Simulation summary

crystal; symmetry; system; method; remark; result
ZnTi₃N₂; P6₃/mmc, #194; -; r²SCAN; -; volume 11.9 Å³ per atom
Pr₂Cu₂Ge₃; Cmcm, #63; -; r²SCAN; -; formation energy -0.67 eV per atom
Ga₃BN₄; Cm, #8; -; HSE06; -; theoretical least direct gap 3.64 eV
Na2MgGeTe4; I-42m; -; r2SCAN+rVV10; -; bulk modulus 25 GPa
ZrFe₄Al; F-43m, #216; -; r²SCAN; -; "ratio of the second-greatest to the greatest of the three principal plasma energies 1; share of sunlight that a flat surface absorbs 40 %; transmittance of daylight through a film 10 nm thick 21 %; plasmonic quality −ε1/ε2 at 633 nm 0.00; reflectance at 633 nm 57 %; contrast of the reflectance between polarisations at 633 nm 0 points"
Hf2MoTl; P4/mmm; -; the Boltzmann equation for a metal (r2SCAN, scaled by Ziman's formula, with PBEsol's spin-orbit correction); -; phonon-limited resistivity at 77 K by Ziman's formula in r2SCAN, with any correction for spin-orbit coupling 6.72 μΩ cm
Nd2Er3Te6; C2/m; -; r2SCAN with the coupling to phonons; -; Sommerfeld coefficient γ in r2SCAN 15.88 mJ/(mol K²)
Li5MoBr8; Cmmm; -; r2SCAN+U; the magnetic order is undecided; "largest atomic moment 2.34 μB; magnetisation 0.00 T; lead of parallel spins over the best other order 0.0 meV per magnetic atom"
CaO3; Aea2; -; r2SCAN with independent particles and HSE06's gap, at 589 nm; -; "birefringence at 589 nm, if that lies below the direct gap 0.061; refractive index at 589 nm, if that lies below the direct gap 1.71"
AgInSeS; I2₁2₁2₁, #24; -; r2SCAN+rVV10; -; formation energy -0.53 eV per atom
HfZrN₂; R-3m, #166; -; PBEsol; -; net magnetic moment 0.00 μB per atom
Ga2CS; I-42d; -; HSE06; -; theoretical band gap 2.53 eV
scheelite-type NaTcO4; I41/a; -; Boltzmann equation in r2SCAN; -; "share of the lattice thermal conductivity that is tunnelling between modes at 300 K by the Boltzmann equation in r2SCAN 28.31 %; ratio of the best direction's lattice thermal conductivity to the worst's at 300 K by the Boltzmann equation in r2SCAN 1.13; lattice thermal conductivity in its worst direction at 300 K by the Boltzmann equation in r2SCAN 0.81 W/(m K); mean width of the phonons, as a share of their frequency, at 300 K by the Boltzmann equation in r2SCAN 6.71 %; mean lattice thermal conductivity in r2SCAN at 300 K 0.883 W/(m K)"
Ag₂CrO₂; P-3m1, #164; -; HSE06; -; theoretical band gap 0.00 eV
YZnAsO; P4/nmm, #129; (103) surface plane; r²SCAN; may be polar; surface energy 0.94 J/m²
CaCoSi₂; P2₁/m, #11; (111) surface plane, non-spin-polarized; r²SCAN; -; surface energy 1.30 J/m²
V₅Si₃N; P6₃/mcm, #193; -; r²SCAN; -; "density 5.52 g/cm³; energy above competing phases 33 meV/atom; cohesive energy 5.46 eV/atom; states at Fermi level 0.65 per eV per atom"
Sc₄GeSe₃; I4/mmm, #139; -; r²SCAN; -; "width of the hyperbolic range of photon energy 0.00 eV; chroma C* 1; lightness L* 65; redness a* -1; yellowness b* 0.0; least plasma energy over polarisations 3.50 eV"
cubic boron arsenide; -; gap: HSE06, wavelength: 193, period: 100, width: 30, height: 150; an index that was given by hand; with an index that was given by hand; "wire-grid extinction ratio at 193 nm 27.4 dB; wire-grid transmittance at 193 nm 48 %; film's refractive index n at 193 nm 2.78; film's extinction coefficient k at 193 nm 3.96"
CuHgTeI; Pna2₁, #33; -; r²SCAN; -; formation energy -0.21 eV per atom
ZnSiAsP; I2₁2₁2₁, #24; -; r²SCAN; -; "lattice thermal conductivity along a at 300 K by the Boltzmann equation in r2SCAN 20.70 W/(m K); lattice thermal conductivity along b at 300 K by the Boltzmann equation in r2SCAN 20.25 W/(m K); lattice thermal conductivity along c at 300 K by the Boltzmann equation in r2SCAN 19.17 W/(m K); free path beyond which half of the heat is carried at 300 K by the Boltzmann equation in r2SCAN 310.7 nm; mean lattice thermal conductivity with one isotope of each element at 300 K by the Boltzmann equation in r2SCAN 20.74 W/(m K); share of the heat-carrying phonons' scattering that is by four-phonon collisions at 300 K by the Boltzmann equation in r2SCAN 6.0 %"
Tb₂Fe₃Al; R-3m, #166; -; r2SCAN+DMFT at 600 K with a fixed double counting; 4f levels left out; "daylight transmittance of a metal's 10 nm film by DMFT 21 %; paramagnet's gap in DMFT's optics 0.0 eV; weight of the conductivity under 0.5 eV by DMFT, as a share of the bands' 96 %; absorption coefficient at 5000 nm by DMFT 29.1 per μm; reflectance at 5000 nm by DMFT 84 %; solar absorptance of a flat surface by DMFT 37.2 %"
HfGeS; P4/nmm, #129; -; r2SCAN+rVV10; -; "shear modulus 91 GPa; Young's modulus 224 GPa"
MgZn4Te5; P3m1; -; Boltzmann equation in the hybrid HSE06; -; "ratio of the best direction's lattice thermal conductivity to the worst's at 300 K by the Boltzmann equation in HSE06 1.57; lattice thermal conductivity in its worst direction at 300 K by the Boltzmann equation in HSE06 7.40 W/(m K); mean width of the phonons, as a share of their frequency, at 300 K by the Boltzmann equation in HSE06 0.96 %; mean lattice thermal conductivity in HSE06 at 300 K 10.2 W/(m K)"